We ran r²SCAN on MnRuCo2Pb2 (space group No. 164) and found that its magnetic moment is 1.05 μB/atom.

We ran LDA on PdO2 (palladium dioxide) (space group No. 141) and found that its density of states within about 0.2 eV of the Fermi level is 0.568 states/eV per atom.

When PbSn3O4 (space group No. 8) is calculated with GW (G0W0 from PBE), the calculated band gap is 1.67 eV.

When Co2ZnSn (space group No. 123) (alternating spin-up and spin-down (110) planes) is calculated with LDA, the magnetic moment is 0.00 μB/atom.